{"formula": "LaV2Ir2", "sg": "#139", "xc": "r2SCAN meta-GGA", "magnetic moment [μB per atom]": 0.00}
{"formula": "AgFe2Br6Cl2", "sg": "P-1", "xc": "r2SCAN+U+rVV10", "magnetic moment [μB per atom]": 0.00}
{"formula": "BaCa2LaRh", "sg": "P4/mmm", "xc": "r2SCAN meta-GGA", "magnetic moment [μB per atom]": 0.10}
{"formula": "La3NiRh8", "sg": "#166", "xc": "r2SCAN meta-GGA", "magnetic moment [μB per atom]": 0.00}
{"formula": "Cr2V4O13", "sg": "#14", "xc": "r2SCAN+U", "magnetic moment [μB per atom]": 0.00}
{"formula": "TaMnB2", "sg": "#62", "xc": "r2SCAN meta-GGA", "magnetic moment [μB per atom]": 0.00}
{"formula": "Cs2PuI2Cl4", "sg": "#12", "xc": "r2SCAN+U", "magnetic moment [μB per atom]": 0.00}
{"formula": "RuPt7", "sg": "#225", "xc": "r2SCAN meta-GGA", "magnetic moment [μB per atom]": 0.00}
{"formula": "MnTeS", "sg": "#166", "xc": "r2SCAN+rVV10", "magnetic moment [μB per atom]": 0.00}
{"formula": "RbCuInBr6", "sg": "#1", "xc": "r2SCAN+rVV10", "magnetic moment [μB per atom]": 0.00}
{"formula": "Fe2TiO4", "sg": "#4", "xc": "r2SCAN+U", "magnetic moment [μB per atom]": 0.00, "lab value": "Fe2TiO4 (ulvöspinel, Fd-3m): saturation moment per atom 0.029 μB (in a saturating field, approximate; weak net moment of a nominal antiferromagnet)"}
{"formula": "Cr2Ni5Rh2", "sg": "#12", "xc": "r2SCAN meta-GGA", "magnetic moment [μB per atom]": 0.00}
{"formula": "MnRh6Pt", "sg": "P4/mmm", "xc": "r2SCAN meta-GGA", "magnetic moment [μB per atom]": 0.00}
{"formula": "Ag3Fe(CN)6", "sg": "#162", "xc": "r2SCAN meta-GGA", "magnetic moment [μB per atom]": 0.06}
{"formula": "PuHS", "sg": "#187", "xc": "r2SCAN meta-GGA", "magnetic moment [μB per atom]": 1.67}
{"formula": "Sc5Zn", "sg": "C2/m", "xc": "r2SCAN meta-GGA", "magnetic moment [μB per atom]": 0.00}
{"formula": "BaMg30CoO32", "sg": "P4/mmm", "xc": "r2SCAN+U", "magnetic moment [μB per atom]": 0.05}
{"formula": "V2CuAl", "sg": "#123", "xc": "r2SCAN meta-GGA", "magnetic moment [μB per atom]": 0.00}
{"formula": "UVP", "sg": "Pnma", "xc": "r2SCAN meta-GGA", "magnetic moment [μB per atom]": 0.42}
{"formula": "EuI2F", "sg": "P63/mmc", "xc": "r2SCAN+rVV10", "magnetic moment [μB per atom]": 1.52}
{"formula": "SrCo2Zn9", "sg": "#141", "xc": "r2SCAN meta-GGA", "magnetic moment [μB per atom]": 0.00}
{"formula": "MnRh2Ir8", "sg": "#12", "xc": "r2SCAN meta-GGA", "magnetic moment [μB per atom]": 0.20}
{"formula": "Sr2NiRh3", "sg": "R-3m", "xc": "r2SCAN meta-GGA", "magnetic moment [μB per atom]": 0.02}
{"formula": "EuNi5P3", "sg": "Cmcm", "xc": "r2SCAN meta-GGA", "magnetic moment [μB per atom]": 0.00}
{"formula": "Ag3Pb4F12", "sg": "#204", "xc": "r2SCAN meta-GGA", "magnetic moment [μB per atom]": 0.05}
{"formula": "La3CTe", "sg": "#11", "xc": "r2SCAN+rVV10", "magnetic moment [μB per atom]": 0.16}
{"formula": "Y2ScAs2", "sg": "#127", "xc": "r2SCAN meta-GGA", "magnetic moment [μB per atom]": 0.15}
{"formula": "Cs2NiBrCl6", "sg": "I4/mmm", "xc": "r2SCAN+U+rVV10", "magnetic moment [μB per atom]": 0.00}
{"formula": "YMg5", "sg": "#123", "xc": "r2SCAN meta-GGA", "magnetic moment [μB per atom]": 0.00}
{"formula": "Ni2PdF8", "sg": "#12", "xc": "r2SCAN+U", "magnetic moment [μB per atom]": 0.00}
{"formula": "Ni2VTe2Se", "sg": "P21/m", "xc": "r2SCAN+rVV10", "magnetic moment [μB per atom]": 0.00}
{"formula": "MgHfAu2", "sg": "P4/mmm", "xc": "r2SCAN meta-GGA", "magnetic moment [μB per atom]": 0.15}